formula	symmetry	theory	result
Pb<sub>3</sub>S<sub>2</sub>Se	Cmcm	M08-HX	theoretical lowest direct band-gap energy E<sub>dir</sub> 3.224 eV
Ba2SrMg2Bi4	C2/m	r²SCAN	average volume per atom 36.1 Å³ per atom
hafnium titanium niobium nitride (HfTi<sub>4</sub>NbN<sub>6</sub>)	P4/mmm	PET-OMAD-S (machine-learned potential)	isotropic shear modulus μ (Hill approximation) 146.3 GPa; Young's modulus (Voigt–Reuss–Hill average) 368.5 GPa; C<sub>11</sub> 446.4 GPa; C<sub>12</sub> 219.7 GPa; C<sub>13</sub> 102.8 GPa; C<sub>33</sub> 550.2 GPa
Cs<sub>3</sub>La<sub>3</sub>Te<sub>2</sub>S<sub>4</sub>	P1	r²SCAN	static k value 13.4